{"compound": "As-doped (10^17.5 cm⁻³) ZnTe alloyed with 10% CdTe and grown at 500 °C with an anion share of 0.4", "method": "Our DFT code (r2SCAN)", "remark": "an upper limit", "log₁₀(compensating charge density/cm⁻³)": 12}
{"compound": "Th2PtGe2As", "space_group": "Imm2", "method": "r2SCAN+rVV10", "enthalpy of formation [eV per atom]": -0.92}
{"compound": "LiZnAlF6", "space_group": "Cmmm", "method": "HSE06", "calculated VBM–CBM gap [eV]": 8.21}
{"compound": "ZnBeS2", "space_group": "Pmc21", "method": "r²SCAN", "compression modulus [GPa]": 87}
{"compound": "H2N–Si–O–Si–NH2 dimers", "method": "VASP (PBE, half hole)", "O 1s BE shift [eV]": -0.98, "Si(2p) core-electron binding energy shift at the right atom [eV]": 1.56}
{"compound": "Si(111) surface with 2/3 ML of H and 1/3 ML of I at a strain of −2%", "method": "PBEsol", "reaction energy for surface grafting [eV per site]": -0.271}
{"compound": "BaPd3(210)", "space_group": "Pm-3m", "method": "PBE", "workfunction [eV]": 3.13}
{"compound": "Na7AuSc6O14", "space_group": "P-1", "method": "r2SCAN, Reuss's bound at 300 K", "bulk modulus in the Reuss approximation at room temperature from the r2SCAN meta-GGA [GPa]": 94.7}
{"compound": "ThAuAs(102)", "space_group": "Pnma", "method": "r2SCAN+rVV10", "surface energy [J/m^2]": 0.93}
{"compound": "CuZrGeTe3", "space_group": "R3m", "method": "r2SCAN+rVV10", "volume per atom [A^3/atom]": 26.1}
{"compound": "Rh/Co/Ru(0001) surface strained by −0.2% and held at 190 °C", "method": "VASP (RPBE)", "d-band center relative to the Fermi level [eV]": -1.51, "lowest ΔE for place exchange with the second layer [eV]": 0.21, "E_ad of CO [eV]": -1.44, "vibrational frequency of the C–O stretch of CO on the atop site [cm-1]": 2033}
{"compound": "CdBe3Se4", "space_group": "I-42m", "method": "r2SCAN+rVV10", "enthalpy of formation [eV per atom]": -0.84}
{"compound": "InTiO2(AsO4)", "space_group": "P-1", "method": "r²SCAN", "calculated VBM–CBM gap [eV]": 3.53}
{"compound": "four-coordinate vacancy next to Al in HfO2 (Δμ(O) = −2.1 eV)", "method": "Our DFT code (r2SCAN, Freysoldt)", "trap depth of the first electron [eV]": 1.44, "first-electron relaxation energy [eV]": 1.26, "optical ionization energy of the first trapped electron [eV]": 2.70}
{"compound": "Pd2TiAl", "space_group": "P63/mmc", "method": "r²SCAN", "volumetric mass density [g/cc]": 7.57, "atomization energy per atom [eV per atom]": 4.81, "DOS at E_F [per eV per atom]": 0.74}
{"compound": "Li4ZnBeO4", "space_group": "I-42m", "method": "r²SCAN", "enthalpy of formation [eV per atom]": -1.93}